compound & system & method & remark & result \\
\hline
amorphous gallium zinc oxide with an atomic Ga:Zn ratio of 5:1 & Ga atom (with a share of the trapped electrons; neighbours O at 1.92, 1.93 and 1.99 Å; nearest metal Ga at 2.53 Å; 1.47 Å from the defect) at an O vacancy (charge 0; the missing O was bonded to 3 Ga; nearest metals Ga at 1.5 Å, Ga at 1.6 Å, Ga at 2.3 Å, Ga at 3.4 Å and Ga at 3.4 Å) & LAK ΔSCF on r2SCAN geometries & not checked against measurements; a learned potential made the glass & Ga 2p BE shift vs. mean Ga BE of the defect-free film -0.48 eV \\
amorphous indium zinc oxide with an atomic In:Zn ratio of 1:5 & O atom (neighbours Zn at 1.89 Å (which has 3 O), Zn at 1.94 Å (4 O), Zn at 1.98 Å (4 O), Zn at 2.00 Å (4 O); 3.04 Å from the defect) at an O vacancy (charge +2; the missing O was bonded to 1 In and 3 Zn; nearest metals Zn at 2.4 Å, Zn at 2.5 Å, Zn at 2.7 Å, Zn at 3.1 Å and In at 3.1 Å) & DFT (r2SCAN) & not checked against measurements; a learned potential made the glass; includes a lasting rearrangement of the glass; without the cell's charged background, about 0.2 eV higher per unit of positive charge; with the core hole its sign may differ & initial-state O 1s core-level binding energy shift relative to the O average in the defect-free film 0.34 eV; initial-state O 1s core-level binding energy shift relative to the same atom in the defect-free structure 0.54 eV \\